Calculated properties

## tetragonal Pt₄CoCuAl₆ intermetallic [No. 139]
r2SCAN results
remark: doubtful: the cell and its end members may not have kept one structure
energy of mixing ΔE_mix (reference states: Pt₂CoAl₃ and Pt₂CuAl₃, both in space group P4/mmm): 5.574 meV atom⁻¹